First-principles data

1. FeNi6 in C2/m, (100) surface, 12.4 Å film: PET-OMat-S (machine-learned potential) surface energy 2.34 J m⁻²
2. tetragonal InGa2Sb3 (100) surface in I-4m2, film thickness 4.4 Å: PBEsol+D3(BJ) (remark: doubtful: it includes the strain energy of another functional's geometry) surface energy 0.66 J m⁻²